First-principles data

In5Ga2P3Sb4 (space group Cm, no. 8); HSE06; theoretical gap between the highest occupied and lowest unoccupied levels: 0.086 eV
Ga5PSb4 (space group I-4, no. 82), neutral Ga-on-P antisite, 40-atom supercell; LDA; theoretical gap between the highest occupied and lowest unoccupied levels: 0.000 eV
palmierite-type Sr3V2O8, substitutional Ce impurity at the vanadium site, 1 in every 4 substituted; HSE06; theoretical gap between the highest occupied and lowest unoccupied levels: 0.000 eV
K3NiO2 (space group P41212, no. 92), neutral vacant K site (4-fold site), 24-atom supercell; vdW-DF-C09; theoretical gap between the highest occupied and lowest unoccupied levels: 0.000 eV
InAl3PAs3 (space group Pmm2, no. 25), neutral P-on-In antisite, 32-atom supercell; r2SCAN (remark: doubtful: the k-points may have missed a band edge, or a crossing of bands); theoretical gap between the highest occupied and lowest unoccupied levels: 0.346 eV
α-CuP2O4H4; HISS; theoretical gap between the highest occupied and lowest unoccupied levels: 5.309 eV; max. atomic spin moment ms: 0.821 Bohr magnetons
Cd2Al7GeAs8S2 (space group Pm, no. 6), dopants close together; TM; theoretical gap between the highest occupied and lowest unoccupied levels: 0.000 eV
FeSi-type RuSi (space group P213), Rh substituting for Ru, 1 in 16; PBEsol; theoretical gap between the highest occupied and lowest unoccupied levels: 0.000 eV
SnSb4Se7 (space group P-3m1), Bi substituting for Sn, 1 in 4; rVV10; theoretical gap between the highest occupied and lowest unoccupied levels: 0.000 eV
WSSe (space group P-6m2, no. 187), substitutional N impurity at the S site, 1 in every 8 substituted; r2SCAN+D3(BJ); theoretical gap between the highest occupied and lowest unoccupied levels: 0.000 eV
In5AlP5Sb (space group P3m1, no. 156), neutral vacant Al site, 48-atom supercell; mBEEF (remark: doubtful: the moment doesn't fit the electron count, so bands are partly filled on this k-mesh); theoretical gap between the highest occupied and lowest unoccupied levels: 0.000 eV
SrBiSe2F, substitutional Si impurity at the Bi site in a sheet, 1 in every 4 substituted; HSE06; theoretical gap between the highest occupied and lowest unoccupied levels: 0.000 eV
W4STe7 (space group Pm, no. 6), neutral W self-interstitial, 24-atom supercell; HSE06; theoretical gap between the highest occupied and lowest unoccupied levels: 0.038 eV
W2MoVTe8 (space group P3m1, no. 156), substitutional Bi impurity at the Te site (site 3 of 8), 1 in every 24 substituted; SCAN+rVV10; theoretical gap between the highest occupied and lowest unoccupied levels: 0.000 eV
BaBiBO4 (space group P-1, no. 2), neutral vacant B site, 28-atom supercell; PBEsol; theoretical gap between the highest occupied and lowest unoccupied levels: 0.773 eV
HgGa4As4Se (space group R3m, no. 160), substitutional S impurity at the Se site, 1 in every 4 substituted; LDA; theoretical gap between the highest occupied and lowest unoccupied levels: 0.000 eV
Ti3InN (space group R-3m, no. 166), substitutional Ag impurity at the Ti site, 1 in every 21 substituted; HSE06; theoretical gap between the highest occupied and lowest unoccupied levels: 0.000 eV
Cs2KIrO6 (space group Fm-3m, no. 225), substitutional S impurity at the O site, 1 in every 24 substituted; r2SCAN50; theoretical gap between the highest occupied and lowest unoccupied levels: 2.542 eV
CdIn5Al2Sb8 (space group C2), close pair; PBEsol; theoretical gap between the highest occupied and lowest unoccupied levels: 0.000 eV
CsCuZrSe3 (space group Cmcm), Sb substituting for Se (6-fold site), 1 in 18; PBEsol; theoretical gap between the highest occupied and lowest unoccupied levels: 0.000 eV
Ga3AlP2Sb2 (space group Amm2, no. 38), neutral vacant Al site, 32-atom supercell; PBEsol; theoretical gap between the highest occupied and lowest unoccupied levels: 0.000 eV
MgScZrIr (space group F-43m, no. 216), substitutional Ti impurity at the Sc site, with 12.5% titanium; r2SCAN; theoretical gap between the highest occupied and lowest unoccupied levels: 0.000 eV
Pb2STe (space group R-3m, no. 166), neutral Pb-on-Te antisite, 32-atom supercell; r2SCAN; theoretical gap between the highest occupied and lowest unoccupied levels: 0.000 eV
stannite Cu2ZnSiTe4 (space group I-42m, no. 121), substitutional As impurity at the Si site, 1 in every 4 substituted; r2SCAN+D3(BJ)-ATM; theoretical gap between the highest occupied and lowest unoccupied levels: 0.000 eV
ZrSn3S4Se4 (space group C2/m, no. 12), substitutional I impurity at the S site (next to 2 Sn and 1 Zr), 1 in every 8 substituted; LDA; theoretical gap between the highest occupied and lowest unoccupied levels: 0.000 eV
Pb4Cd2Se3Te3 (space group Cm, no. 8), substitutional Ga impurity at the Pb site (site 2 of 4), 1 in every 12 substituted; HSE06; theoretical gap between the highest occupied and lowest unoccupied levels: 0.000 eV
Ga4N2PAs (space group Pmm2, no. 25); r2SCAN; theoretical gap between the highest occupied and lowest unoccupied levels: 0.000 eV
Sn2Ge9Si (space group P3m1, no. 156), substitutional Ga impurity at the Ge site (site 7 of 9), 1 in every 36 substituted; r2SCAN+rVV10; theoretical gap between the highest occupied and lowest unoccupied levels: 0.000 eV
Cd4SSe3 (space group P3m1, no. 156), substitutional Ga impurity at the Cd site (site 3 of 8), 1 in every 24 substituted; HSE06; theoretical gap between the highest occupied and lowest unoccupied levels: 0.000 eV
ZrSn4S2Se8 (space group P3m1, no. 156), neutral vacant Sn site (site 4 of 4), 45-atom supercell; rVV10; theoretical gap between the highest occupied and lowest unoccupied levels: 0.000 eV
In2GaAl3As6 (space group P3m1, no. 156), substitutional Sn impurity at the In site (site 2 of 2), 1 in every 8 substituted; r2SCAN; theoretical gap between the highest occupied and lowest unoccupied levels: 0.000 eV
Ba2VPO7 (space group Cm, no. 8), neutral Ba self-interstitial, 33-atom supercell; DD-RSH-CAM; theoretical gap between the highest occupied and lowest unoccupied levels: 5.854 eV; net μ_spin per cell: 2 Bohr magnetons; max. atomic spin moment ms: 0.797 Bohr magnetons